With ωB97X-D3(BJ), we obtain for the transition state of the gas-phase abstraction Ir(Me-amd)(CO)2 + H → Ir(CH3NC(CH3)NCH2)(CO)2 + H2 (doublet path; Me-amd: N,N'-dimethylacetamidinate) an imaginary frequency ν‡ (absolute value) of 1314 cm-1, a net charge of the first reactant fragment from Hirshfeld population analysis of 0.06 e and a summed atomic spin populations Σρ_spin of the reactant 1 fragment of 0.48.
Calculations on gaseous Sb(N(CH3)2)3 with ωB97X-D3(BJ) yield a μ_tot of 0.31 D.
Calculations on a Mg_B-Mg_B pair in cubic boron nitride (BN) (F-43m, no. 216) (charge -1, spin 1/2, about C2v symmetry, nucleus: N with 4 B at 1.55 to 1.57 Å, 5.15 Å from the atom with the most spin, mean of 2 alike) with DD-PBE0 on HSE06 geometries yield a ¹⁴N isotropic hyperfine coupling constant of 1.45 MHz, an axial part b of the ¹⁴N hyperfine interaction (A∥ = a_iso + 2b) of 0.82 MHz, a C_Q(¹⁴N) of -0.27 MHz and a net spin within the atom's Voronoi cell of 0.012 electrons.
Calculations on the recoil ejection of Cl from the surface of rearranged form of amorphous SiO2 with OH, then modified (added HCl: 2.8 per nm²) (kick along the outward normal to the Cl atom, which has no covalent bonds to the surface and lies 0.25 Å below the highest atom, 1.45 nm² cell at 0 K) with r2SCAN molecular dynamics (remark: not checked against measurements; a learned potential made the glass; it's so stretched that it may come apart) yield an outward kinetic energy left to the fragment of 2 Cl, 4 H and 1 O once it has escaped (estimated after a recoil of 3.69 eV) of 0.23 eV.
With r2SCAN on PBEsol geometries, we obtain for random substitution of tungsten by titanium in cubic tungsten (W) (Im-3m, no. 229) (N_defects/N_sites = 3.0/100) an approximate W share of the projected DOS at the Fermi level of 97 % and an approximate Ti share of the projected DOS at the Fermi level of 3 %.
With r2SCAN+rVV10, we obtain for the band of the rock of CH3 bonded to C (mixed with the skeletal bend at Mo bonded to four N; the 4th highest in wavenumber of 4 such; one mode per cell) at the reacting site after the step N-H* + Mo(NtBu)2(NMe2)2 → N-Mo(NtBu)2(NMe2)* + HNMe2 on β-Si3N4(0001) functionalized with NH2 at 6.0/nm² and NH at 6.0/nm² (cell area 1.5 nm²) (remark: not checked against measurements; the product may have lower forms; less sure, as it couples to atoms that were held) an IR band intensity per simulation cell (electric field along the surface normal) of 0.0 km/mol.
Calculations on a hydroxyl's H at interstitial H (charge -1; with two electrons trapped on metals) in amorphous Ga-Zn oxide (Ga:Zn = 1:2) with DFT-r2SCAN (remark: such values missed their lab check, which had only other elements; a learned potential made the glass; some sites may ionize in a larger cell; some sites aren't minima in HSE06; most sites include a lasting rearrangement of the glass; most sites are probably less stable than at charge +1) yield a site-averaged ²H NMR quadrupolar coupling magnitude C_Q (32 sites) of 0.239 MHz, a lower end of the range of ²H C_Q magnitudes at 32 sites of 0.119 MHz, a max. absolute ²H QCC (C_Q, 32 sites) of 0.302 MHz, a standard deviation (1σ) of the magnitude of the ²H quadrupolar coupling constant C_Q over 32 sites of 0.057 MHz, an average of abs(C_Q) for hydrogen-2 over the 3 sites where the O it is bound to is bonded to 2 Ga of 0.216 MHz and an average absolute value of C_Q(²H) across the 5 O–H sites whose O has 1 Ga and 1 Zn bonded neighbors of 0.256 MHz.
With DD-r2SCAN, we obtain for a Mn_Ga-F_N pair in α-gallium nitride (spin magnetic moments of 4 and 5 μB in charge states 0 and -1, respectively) (remark: one charge is never the lowest (negative U); may be a broken-symmetry spin state; it has rearranged away from the named sites; such values missed their lab check) a relaxation energy in charge state 0, from the equilibrium geometry of charge state -1 of 1.32 eV, a Huang–Rhys factor in charge state 0, starting from the geometry of charge state -1 of 61, an effective phonon energy ħΩ in charge state 0, along the 0/-1 configuration coordinate of 20 meV, an effective phonon energy ħΩ in charge state -1, along the 0/-1 configuration coordinate of 22 meV and a luminescence band width at 0 K for capture of a hole by the defect with charge -1 of 0.43 eV.
With DFT-r2SCAN, we obtain for a free-standing 1.25 nm diameter [0001] nanowire of Pd2Al3 (P-3m1) (40 atoms per repeat, as Al24Pd16) a fractional coordination loss 1 − ⟨Z⟩/Z_bulk of the ideal cut (neighbors within 3.08 Å) of 20 % and a fraction of undercoordinated atoms in the ideal bulk-cut structure of 60 %.
Calculations on an O atom (bonded to 1 Ga and 2 Zn; 2.76 Å from the defect) at interstitial H (charge -1; as H on metal; nearest metals Zn at 1.7 Å, Ga at 1.9 Å, Ga at 2.8 Å, In at 2.8 Å and Zn at 2.9 Å) in amorphous 1:3:6 indium-gallium-zinc oxide with HSE06 on r2SCAN geometries (remark: such values missed their lab check; a learned potential made the glass; usually not the lowest form at this charge) yield a ¹⁷O quadrupole coupling C_Q (eQV_zz/h) of -3.82 MHz.
With PBEsol on r2SCAN geometries, we obtain for nickel diffusion by exchange with a vacancy in cubic IrAl (Pm-3m, no. 221) (substitutional on the Ir site, paired with V_Ir) (remark: the same calculation in r2SCAN missed its lab check; may not be converged with the cell's size; an upper bound) a diffusion activation energy at constant vacancy concentration of 4.55 eV.
With DD-r2SCAN, we obtain for an O_i-Hf_Al pair in alpha-alumina (R-3c, no. 167) (energetically preferred configuration in each charge state) (remark: the supercell may bias an open shell's anisotropy; not checked against measurements) a strain derivative of the defect formation energy, dE_f/dε, for biaxial tension in the (001) plane, q = +2, E_F at the VBM of -438 meV/%, a rate of change of the formation energy with uniaxial-stress tensile strain along [100], q = +2, Fermi energy at the valence band edge, lowest value over orientations of -187 meV/% and a max ∂E_form/∂ε for [100] uniaxial stress, tension positive, maximum taken over orientations, charge state q = +2, ε_F = VBM of -136 meV/%.
Calculations on a C atom (in C2H5; bonded to 3 H and C) of reacted GaEt3 (split into C4H10Ga (on O) and C2H5CuO (with CuO from the slab, with no bond to the surface)) on clean Cu2O(111) (surface concentration Γ = 0.81 nm⁻²) with HSE06 ΔSCF on r2SCAN+rVV10 geometries (remark: not checked against measurements; another termination may be more stable; the surface is metastable, as it has a lower form; includes a rearrangement of the slab; other products may be lower) yield a C 1s binding energy shift relative to C bonded to 3 H and C in gas-phase GaEt3 of -0.73 eV.
With rev-vdW-DF2, we obtain for subsurface interstitial N under the Ru(10-11) surface (1.5 N atoms/nm², most stable site up to 2.15 Å deep) a height of the nitrogen atom over the uppermost atoms of the pristine surface of -0.79 Å, a distance from the nitrogen atom to its nearest ruthenium neighbor of 1.86 Å and a Bader charge on N of -0.92 e.
Calculations on Zn on Ga's site next to a vacancy of As in zinc-blende GaAs (F-43m) (charge +1, spin 1/2, about Cs symmetry, nucleus: Ga with 4 As at 2.45 to 2.47 Å, 4.04 Å from the atom with the most spin) with r2SCAN on HSE06 geometries (remark: this charge is never the stable one) yield a net spin within the atom's Voronoi cell of 0.018 electrons.
With r2SCAN+rVV10, we obtain for a stepped Ir(100) surface with a single Cr adatom at a close-packed step (remark: this method missed its lab check on metal adatoms) an adsorption energy at the base of the step, with respect to an isolated atom (negative means binding) of -4.721 eV.
With DFT-HSE06, we obtain for Ni_Ti in anatase titanium dioxide (I41/amd, no. 141) (+2 charge state, S = 1, near-C2 symmetry) (remark: a lower, rearranged state exists) a combined contribution of all nickel atoms to the net spin magnetisation of 0.00 electrons, a combined contribution of all oxygen atoms to the net spin magnetisation of 2.06 electrons and a combined contribution of all titanium atoms to the net spin magnetisation of -0.06 electrons.
Calculations on the etch step (*Ge)3GeF + H2O(g) → (*Ge)2GeF(OH) + *GeH (H2O breaking the Ge-Ge back bond) on Ge(111), with one F on each top Ge atom (1.25 nm² cell) with r2SCAN+rVV10 yield a product-state length of the new Ge-O bond of 1.77 Å and a product-state length of the new Ge-H bond of 1.54 Å.
With RPBE//rev-vdW-DF2, we obtain for the bond scission of adsorbed CCHCH2CHCCHCH2CO that gives CCHCH2CHCCHCHCO* and H* on platinum (111) a reaction barrier measured from the adsorbed reactant of 0.97 eV.
With r2SCAN+rVV10, we obtain for Nb_Ge in alpha-germanium selenide a nearest-neighbour Nb–Se distance, charge state -1 of 2.62 Å, an off-center distance of the Nb dopant, charge state -1 of 0.84 Å, a nearest-neighbour Nb–Ge distance, charge state -2 of 2.56 Å and an off-center distance of the Nb dopant, charge state -2 of 0.88 Å.
With DFT-PBEsol, we obtain for the band of the bend of CH bonded to two C and two Ta (mixed with the skeletal bend at CH bonded to two C and two Ta; the 9th highest in wavenumber of 9 such; one mode per cell) at the reacting site after the step RuCp2 → Ru(C5H5)* + C5H5* on clean Ta(110) surface (cell area 1.2 nm²) (remark: such values missed their lab check in r2SCAN+rVV10; the product may have lower forms) a harmonic frequency ω of 692 cm-1.
Calculations on Si on Y's site next to Si on Y's site in cubic Y2O3 (Ia-3) (charge +2, C1 symmetry, local vibrational mode: the 2nd highest of 8) with DFT-r2SCAN (remark: its lab check passed, but had no case like this) yield a harmonic frequency ω of 822 cm-1, a harmonic vibrational frequency ω after ²⁸Si-to-³⁰Si isotopic substitution of the defect's two Si atoms of 810 cm-1 and a harmonic frequency ω with an O atom 1.66 Å away from the defect's Si labeled as ¹⁸O instead of ¹⁶O of 807 cm-1.
Calculations on the ligand transfer F* + AlCl3 → Cl* + AlFCl2, which hands Cl to the added Al atom (originally bonded to 5 F) on AlF3/α-AlF3(01-12) with one AlF3 unit added (1.92 nm² surface cell) with r2SCAN+rVV10 (remark: not checked against measurements) yield an adsorption energy of the reactant in the initial state, negative when bound of -2.54 eV, an energy change of reaction, separated reactants to products after desorption of 0.08 eV, a reaction energy from the separated reactants to the adsorbed products, before desorption of -1.53 eV and an E_des(product) of 1.61 eV.
With DFT-HSE06, we obtain for a Ga vacancy near the interface of Al2O3 on As-terminated In0.5Ga0.5As(001) (5.4 Å into the In0.5Ga0.5As from interface 1, the upper As-terminated (001) face of In0.5Ga0.5As against Al2O3, at a site bonded to 4 As) (remark: one site in one model; one charge is only metastable; the defect moves or rebonds away from this site; not converged with the cell's size; this method missed its lab check; includes rebonding) a vertical CTL from q = 0 to q = +1 with respect to the In0.5Ga0.5As VBM of 0.41 eV, an energy gained by relaxing the defect in charge state +1 from the geometry of charge state 0 of 0.43 eV and a ΔQ (+1/0) of 7.0 amu^½ Å.